DFT results

At the DFT-PBEsol level, a neutral Si-on-Mo antisite in MoGeSi (space group I4mm) (27-atom simulation cell, with respect to the elemental phases) shows an E_f of 4.53 eV.
At the DFT-PBEsol level, Pt3Ni2Y (space group Cmmm) shows a ΔE_f of -0.60 eV atom⁻¹.